Computed values

compound  symmetry  system  theory  remark  result
magnesium lanthanum copper phosphide (MgLaCuP2)  P3m1  -2.4% biaxial strain in the (11-20) plane  DFT-LDA  -  strain energy 12.80 meV atom⁻¹; half-trace of the in-plane stress tensor (compression negative) -4.459 GPa
silver indium fluoride (Ag2InF5)  Immm  -  r2SCAN meta-GGA  -  lowest Γ-point phonon frequency excluding acoustic modes (imaginary reported as negative) 59.55 cm^-1; ε_∞ (isotropic average) 2.819; n_∞ (orientational average) 1.679
ordered CdS0.25Se0.5Te0.25  R3m  -  SevenNet-l3i5 (machine-learned potential)  -  Hill shear modulus 21.46 GPa; Hill-averaged Young's modulus 57.47 GPa; elastic stiffness coefficient c11 85.10 GPa; elastic stiffness coefficient c12 46.96 GPa; elastic stiffness coefficient c13 44.90 GPa; elastic stiffness coefficient c33 91.36 GPa
ordered In0.75Ga0.25P0.5Sb0.5  C2/m  -  HSE06 hybrid DFT  without LO-TO splitting  maximum zone-center phonon frequency (no LO-TO splitting) 225 cm^-1
BaAgAsO4  Cmcm  -  DFT (PBEsol)  -  calculated bandgap energy 1.5 eV
CdZrF6 (cadmium hexafluorozirconate)  Fm-3m  -  DD-RSH-CAM  -  calculated bandgap energy 12.7 eV
LiCdPTe4  I-4  -  r2SCAN meta-GGA  -  calculated bandgap energy 0.9 eV
WSSe  R3m  at 4 GPa  rev-vdW-DF2  -  average volume per atom 18 Å3/atom
Zr6Al3CN2  C2/m  -  HSE12s  -  N(E) within ~0.4 eV of E_F 0.294 states/eV per atom
Ag4Al  Immm  -  DFT (PBEsol)  -  N(E) within ~0.2 eV of E_F 0.245 states/eV per atom; Hill shear modulus 32.59 GPa; Hill-averaged Young's modulus 89.53 GPa; Poisson's ratio (Voigt–Reuss–Hill average) 0.373; longitudinal wave speed c_L in a polycrystal 4.161 km s⁻¹; v_t (polycrystal) 1.870 km s⁻¹
CoAlSi  F-43m  -  N12  -  calculated bandgap energy 0.0 eV
copper vanadium telluride (CuV2Te4)  C2/m  -  r2SCAN meta-GGA  without LO-TO splitting  maximum zone-center phonon frequency (no LO-TO splitting) 249 cm^-1